First-principles data

r2SCAN run on HfPdZn2 (F-43m, #216), neutral zinc vacancy (V_Zn) (next to 4 Hf and 4 Zn), 32-atom cell finished: mean radial displacement of the defect's first coordination shell (positive outward) = -0.104 Å, greatest distance moved by any host atom = 0.244 Å